1. beryllium-doped AlSb (F-43m) with a dopant concentration of 5.4×10²⁰ atoms/cm³ (3.12% of the aluminum replaced), periodic array of neutral dopants, at the undoped r2SCAN+rVV10 lattice, no spin-orbit coupling: DFT-r2SCAN (remark: the same calculation in HSE06 missed its lab check) plasma effective mass of holes (undoped host, rigid bands, same carrier density) 0.417 m0, bare plasma energy for the same number of holes in the rigid bands of the undoped host 1.33 eV
2. Ge-doped BP (F-43m, 6.25% of P sites substituted, 2.7×10²¹ cm⁻³), periodic array of neutral dopants, at the undoped r2SCAN lattice, no spin-orbit coupling: TASK on r2SCAN geometries (remark: the same calculation in HSE06 missed its lab check) plasma effective mass of holes (undoped host, rigid bands, same carrier density) 0.403 m0, bare plasma energy for the same number of holes in the rigid bands of the undoped host 3.03 eV
3. tellurium-doped GaP (F-43m) with a dopant concentration of 3.9×10²⁰ atoms/cm³ (1.56% of the phosphorus replaced), periodic array of neutral dopants, at the undoped r2SCAN lattice, no spin-orbit coupling: DFT-r2SCAN (remark: the same calculation in HSE06 missed its lab check; the sampled k-points may miss some valleys) optical effective mass of the undoped host with the same number of electrons added in a jellium background 0.396 m0, unscreened free-carrier plasma energy of the undoped crystal with as many electrons and a uniform neutralising background 1.16 eV
4. 2H-MoSe$_2$ (P63/mmc) substitutionally doped with zirconium to 6.7×10²⁰ cm⁻³ (4.17% of the molybdenum sites), bulk layered crystal, periodic array of neutral dopants, at the undoped r2SCAN+rVV10 lattice, no spin-orbit coupling: r2SCAN on r2SCAN+rVV10 geometries (remark: the same calculation in HSE06 missed its lab check) plasma effective mass of holes (undoped host, rigid bands, same carrier density) 1.00 m0, bare plasma energy for the same number of holes in the rigid bands of the undoped host 1.36 eV
5. vanadium-doped SiGe (F-43m) with a dopant concentration of 3.7×10²⁰ atoms/cm³ (1.56% of the silicon replaced), ordered alloy, periodic array of neutral dopants, at the undoped r2SCAN lattice, no spin-orbit coupling: DFT-r2SCAN (remark: the same calculation in HSE06 missed its lab check) plasma effective mass of holes (undoped host, rigid bands, same carrier density) 0.298 m0, bare plasma energy for the same number of holes in the rigid bands of the undoped host 1.30 eV
6. arsenic-doped diamond (Fd-3m, 1.56% of C sites substituted, 2.8×10²¹ cm⁻³), periodic array of neutral dopants, at the undoped r2SCAN lattice, no spin-orbit coupling: DFT-r2SCAN (remark: the same calculation in HSE06 missed its lab check) optical mass m$_{opt}$ of the unperturbed host bands filled to the same electron concentration 0.431 m0, bare plasma frequency ω$_p$ of the pristine host under rigid-band n-type doping to the same carrier density 2.98 eV
7. c-SrTiO$_3$:Ta (Pm-3m) with Ta_Ti on 6.25% of Ti sites, 1.0×10²¹ cm⁻³, periodic array of neutral dopants, at the undoped r2SCAN lattice, no spin-orbit coupling: HSE06 on r2SCAN geometries (remark: this method missed its lab check; forms that distort the whole host were lower) optical mass m$_{opt}$ of the unperturbed host bands filled to the same electron concentration 0.692 m0, bare plasma frequency ω$_p$ of the pristine host under rigid-band n-type doping to the same carrier density 1.45 eV
8. Se-doped BAs (F-43m, 3.12% of As sites substituted, 1.1×10²¹ cm⁻³), periodic array of neutral dopants, at the undoped r2SCAN lattice, no spin-orbit coupling: DFT-r2SCAN (remark: the same calculation in HSE06 missed its lab check) optical mass m$_{opt}$ of the unperturbed host bands filled to the same electron concentration 0.373 m0, bare plasma frequency ω$_p$ of the pristine host under rigid-band n-type doping to the same carrier density 2.06 eV
9. Be-doped AlAs (F-43m, 6.25% of Al sites substituted, 1.4×10²¹ cm⁻³), periodic array of neutral dopants, at the undoped r2SCAN lattice, no spin-orbit coupling: LAK on r2SCAN geometries (remark: the same calculation in HSE06 missed its lab check) plasma effective mass of holes (undoped host, rigid bands, same carrier density) 0.593 m0, bare plasma energy for the same number of holes in the rigid bands of the undoped host 1.78 eV
10. 2H-MoTe$_2$ (P63/mmc) substitutionally doped with tantalum to 5.4×10²⁰ cm⁻³ (4.17% of the molybdenum sites), bulk layered crystal, periodic array of neutral dopants, at the undoped r2SCAN+rVV10 lattice, no spin-orbit coupling: r2SCAN on r2SCAN+rVV10 geometries (remark: the same calculation in HSE06 missed its lab check; the sampled k-points may miss some valleys) hole optical effective mass (undoped host, same hole concentration, jellium background) 1.25 m0, ħω_p (unscreened, undoped host with jellium background, equal hole density) 0.772 eV
11. C-doped AlSb (F-43m, 6.25% of Sb sites substituted, 1.1×10²¹ cm⁻³), periodic array of neutral dopants, at the undoped r2SCAN+rVV10 lattice, no spin-orbit coupling: TASK on r2SCAN geometries (remark: the same calculation in HSE06 missed its lab check) plasma effective mass of holes (undoped host, rigid bands, same carrier density) 0.435 m0, bare plasma energy for the same number of holes in the rigid bands of the undoped host 1.84 eV
12. c-BN:Si (F-43m) with Si_B on 3.12% of B sites, 2.7×10²¹ cm⁻³, periodic array of neutral dopants, at the undoped r2SCAN lattice, no spin-orbit coupling: DFT-r2SCAN (remark: the same calculation in HSE06 missed its lab check) optical mass m$_{opt}$ of the unperturbed host bands filled to the same electron concentration 0.442 m0, bare plasma frequency ω$_p$ of the pristine host under rigid-band n-type doping to the same carrier density 2.88 eV
13. Si-doped AlAs (F-43m, 6.25% of As sites substituted, 1.4×10²¹ cm⁻³), periodic array of neutral dopants, at the undoped r2SCAN lattice, no spin-orbit coupling: HSE06 on r2SCAN geometries (remark: this method missed its lab check) plasma effective mass of holes (undoped host, rigid bands, same carrier density) 0.554 m0, bare plasma energy for the same number of holes in the rigid bands of the undoped host 1.84 eV
14. α-Ga$_2$O$_3$ (R-3c) doped with Si on 6.25% of the Ga sites (2.6×10²¹ cm⁻³), periodic array of neutral dopants, at the undoped r2SCAN lattice, no spin-orbit coupling: HSE06 on r2SCAN geometries (remark: this method missed its lab check) optical mass m$_{opt}$ of the unperturbed host bands filled to the same electron concentration 0.513 m0, bare plasma frequency ω$_p$ of the pristine host under rigid-band n-type doping to the same carrier density 2.64 eV
15. AlP (F-43m) with Be on 3.12% of the Al sites (7.6×10²⁰ cm⁻³), periodic array of neutral dopants, at the undoped r2SCAN lattice, no spin-orbit coupling: TASK on r2SCAN geometries (remark: the same calculation in HSE06 missed its lab check) plasma effective mass of holes (undoped host, rigid bands, same carrier density) 0.631 m0, bare plasma energy for the same number of holes in the rigid bands of the undoped host 1.29 eV